1. SrPbSe2 (#166): DFT-PBEsol bulk modulus K 49 GPa
2. H2SO3 (#1): rev-vdW-DF2 volume per atom 10.9 Å³ per atom